[a dielectric-dependent hybrid+SOC] β-Ga2O3/β-Al0.5In0.25Ga1.25O3 on β-In0.25Ga1.75O3(010) (remark: this method failed a lab check: barrier for holes): hole barrier from the first layer into the second = -0.043 eV